{"formula": "gaseous ScH(NMe2)2⁻", "case": "doublet, anion of: bis(dimethylamido)hydridoscandium", "xc": "ωB97X-D3(BJ)", "Sc partial atomic charge (Hirshfeld) [e]": 0.05, "Hirshfeld charge on the terminal H atom bonded to the central Sc [e]": -0.29, "net charge on each dimethylamido ligand from Hirshfeld population analysis [e]": -0.38, "Hirshfeld spin density on Sc": 0.90, "Hirshfeld ρs of the terminal H at the central Sc": 0.01, "spin population per NMe2 group (Hirshfeld)": 0.05}